Computed values

When delafossite AgInO2 in R-3m is calculated with PBEsol, the mean κ_lat (T = 300 K) is 17.09 W/m-K and the lattice thermal conductivity (κ_xx + κ_yy + κ_zz)/3 at 300 K with one isotope per element is 17.17 W/m-K.

When Al3NAs2 in I-4m2 (+1.5% biaxial strain in the (001) plane) is calculated with PET-MAD-S 1.6+D3(BJ) (machine-learned potential), the mean κ_lat (T = 300 K) is 20.20 W/m-K, the κ_lat ⊥ c at 300 K is 22.06 W/m-K and the lattice thermal conductivity (κ_xx + κ_yy + κ_zz)/3 at 300 K with one isotope per element is 20.20 W/m-K.

When antifluorite Na2S in Fm-3m is calculated with r2SCAN, the mean κ_lat (T = 300 K) is 7.062 W/m-K and the lattice thermal conductivity (κ_xx + κ_yy + κ_zz)/3 at 300 K with one isotope per element is 7.086 W/m-K.

We ran r2SCAN on GaTaO4 in Cmmm (remark: doubtful) and found that its mean κ_lat (T = 300 K) is 15.90 W/m-K and its lattice thermal conductivity (κ_xx + κ_yy + κ_zz)/3 at 300 K with one isotope per element is 15.94 W/m-K.